DFT results

HSE06 predicts that Ti₂SSeTe₂ in #156 has a mean density of states in a window of roughly ±0.2 eV centred on EF of 0.256 states/eV per atom.

r²SCAN gives ZnPd2Cu in Fm-3m (+1.6% biaxial strain in the (110) plane) a V/N of 14 Å3/atom.

HSE06 predicts that BaSrZn4 in P6/mmm (on the lattice of BaSrAu4) has a calculated VBM–CBM gap of 0.0 eV.

r²SCAN gives Hg₄MgS₄Se in #160 (remark: without LO-TO splitting) an ω_max(Γ) of 357 cm^-1.

MACE-MPA-0+D3(BJ) (machine-learned potential) predicts that Sr₂CdI₆ in #162 (remark: without LO-TO splitting) has an ω_max(Γ) of 127 cm^-1.

HLE17 predicts that Sn₃PbO₆ in #146 has a hole effective mass mh* harmonically averaged over directions of 1.113 m_0.

PET-OMat-S (machine-learned potential) predicts that Ca10CuAg in I4/mmm (+1.2% biaxial strain in the (110) plane) has a lowest ω_opt(Γ) (< 0 if imaginary) of 45.52 cm^-1.

MS0 predicts that GaAlInBP₄ in #6 has an enthalpy of mixing ΔH_mix from the Amm2 end members GaAl₂BP₄ and GaIn₂BP₄ of 15.30 meV/atom.